Computed values

| crystal | space group | method | remark | result |
|---|---|---|---|---|
| HfBe2 | P6/mmm | r²SCAN | metallic, and in good metals electrons carry most of the heat | B/G 1.19; longitudinal sound velocity vL 5.79 km/s; transverse speed of sound 3.65 km/s; mean sound speed 4.01 km/s; ΘD 507 K; lower limit of lattice thermal conductivity 1.3 W m-1 K-1 |
| CaRhPd | Imma | r²SCAN | - | Rh 4d orbital occupancy per atom 8.5; occupied Rh 4d band center relative to the Fermi level -2.08 eV; Pd 4d orbital occupancy per atom 9.4; occupied Pd 4d band center relative to the Fermi level -3.08 eV |
| Sr3Ni4In2 | C2/m | r²SCAN | - | Sr-4d N(EF) per eV per Sr atom 0.39; Ni-3d N(EF) per eV per Ni atom 0.69; In-5s N(EF) per eV per In atom 0.050; In-5p N(EF) per eV per In atom 0.73 |
| Sr2ZnGa5 | Cmcm | r²SCAN | - | dNN(Ga–Ga) 2.51 Å; distance between the nearest zinc and gallium atoms 2.51 Å; distance between the nearest strontium and gallium atoms 3.28 Å |